Calculations on the (Ag_Zn–Si_Zn) defect complex in wurtzite ZnO (P6_3mc) (charge +1, C1 symmetry, local vibrational mode: the 2nd highest of 5) with RPBE at r²SCAN's lattice (remark: its lab check passed, but had no case like this) yield a harmonic frequency ω of 821 cm^-1.
Calculations on the band of the Si-N stretch of NH2 bonded to Si (mixed with the bend of NH bonded to two Si; motion of the slab's own bonds; 2 modes per cell) at the reacting site after the step N-HfCl3* + NH3 → N-HfCl2(NH2)* + HCl (earlier: HfCl4 binds at N-H and loses Cl as HCl) on β-Si3N4(0001) with 6.0 NH2 and 6.0 NH per nm² (1.5 nm² cell) with r²SCAN+rVV10 (remark: such values missed their lab check in r2SCAN+rVV10; the product may have lower forms) yield an intensity-weighted band centre (harmonic) of 823 cm^-1.
Calculations on the band of the bend of CH bonded to two C and Mo (mixed with the in-plane vibration of H bonded to three Mo; the 2nd highest in wavenumber of 3 such; one mode per cell) at the reacting site after the step C5H5* → C5H4* + H* (earlier: Cp is adsorbed alone) on clean Mo(110) surface (1.1 nm² cell) with rev-vdW-DF2 (remark: such values missed their lab check in r2SCAN+rVV10; the product may have lower forms) yield a harmonic frequency ω of 826 cm^-1.
With PBEsol, we obtain for the band of the skeletal bend at CH bonded to two C and Ir (mixed with the skeletal bend at Ir bonded to four C and two O; the higher in wavenumber of 2 such; one mode per cell) at the reacting site after the step O-H* + Ir(EtCp)(cod) → O-Ir(cod)* + EtCpH (cod = 1,5-cyclooctadiene) on hydroxylated (101) face of α-cristobalite SiO2 with 4.9 OH nm⁻² present as single silanols (1.6 nm² cell) (remark: such values missed their lab check in r2SCAN+rVV10; another conformer than in r2SCAN+rVV10; the product may have lower forms) a harmonic frequency ω of 690 cm^-1.
Calculations on the band of the Hf-O stretch of O bonded to three Hf and Si (one mode per cell) at the reacting site after the step O-H* + Si(nPr)Cl3 → O-Si(nPr)Cl2* + HCl on hydroxylated m-HfO2(-111) with 2.3 terminal and 2.3 bridging OH groups per nm² (1.3 nm² cell) with PBEsol (remark: such values missed their lab check in r2SCAN+rVV10; the product may have lower forms; less sure, as it couples to atoms that were held) yield a harmonic frequency ω of 436 cm^-1.
Calculations on the band of the Al-N stretch of NH2 bonded to Al (mixed with the motion of the slab's own bonds; the lower in wavenumber of 2 such; 5 modes per cell) at the reacting site before the step N-H* + MoO2Cl2 → N-MoO2Cl* + HCl on (NH2 + H)/AlN(10-10) at full coverage (one NH2 atop each surface Al, one H atop each surface N) (0.9 nm² cell) with r²SCAN+rVV10 yield an intensity-weighted band centre (harmonic) of 718 cm^-1 and a harmonic frequency with H replaced by D of 693 cm^-1.
Calculations on the band of the in-plane vibration of H bonded to three Ru (the lower in wavenumber of 2 such; 2 modes per cell) at the reacting site after the step H2 → H* + H* (H2 dissociates at a bond to H) on Ru(0001)-(2×2)-O (hcp hollow, 1/4 ML) (1.0 nm² cell) with PBEsol (remark: such values missed their lab check in r2SCAN+rVV10; the product may have lower forms) yield an intensity-weighted band centre (harmonic) of 760 cm^-1.
With r2SCAN, we obtain for the (C_Ge–N_Ge) defect complex in diamond-cubic Ge (at the measured lattice, charge -3, C1 symmetry, local vibrational mode: the highest of 5, mainly a stretch of C-N) a harmonic frequency ω of 1660 cm^-1, an ω_harm (64-site cell, 1 k-point) of 1682 cm^-1, a harmonic vibrational frequency with the defect's ¹⁴N replaced by ¹⁵N of 1632 cm^-1 and a vibrational frequency in the harmonic approximation with the defect's C labelled as ¹³C rather than ¹²C of 1628 cm^-1.
With PBEsol, we obtain for the band of the Mo-O stretch of O bonded to Co and Mo (one mode per cell) at the reacting site after the step MoO2Cl2 → MoO2Cl* + Cl* on clean Co(0001) surface (0.8 nm² cell) (remark: such values missed their lab check in r2SCAN+rVV10; the product may have lower forms) a harmonic frequency ω of 782 cm^-1.
With r2SCAN, we obtain for the (P_Te–P_Te) defect complex in cubic CdTe (charge +2, C1 symmetry, local vibrational mode: the 6th highest of 7 found about its light atoms) a harmonic frequency ω of 178 cm^-1.
Calculations on the (Sn_Si–C_i) defect complex in diamond cubic Si (charge -1, Cs symmetry, local vibrational mode: the 2nd highest of 4 found about its light atoms) with HSE06 at r²SCAN's lattice (remark: the defect has a further local mode, which wasn't calculated) yield an ω_harm (64-site cell, 1 k-point) of 873 cm^-1.
Calculations on the (N_O–Sc_Zr) defect complex in monoclinic ZrO2 (P2_1/c) (charge +4, at a 3-fold site of O, C1 symmetry, local vibrational mode: the 2nd highest of 2) with r2SCAN (remark: its lab check passed, but had no case like this; the structure may be metastable in r2SCAN) yield a harmonic frequency ω of 877 cm^-1, an ω_harm (72-site cell, 1 k-point) of 881 cm^-1, a harmonic vibrational frequency with the defect's ¹⁴N replaced by ¹⁵N of 859 cm^-1 and a harmonic frequency ω with an O atom 1.40 Å away from the defect's N labeled as ¹⁸O instead of ¹⁶O of 869 cm^-1.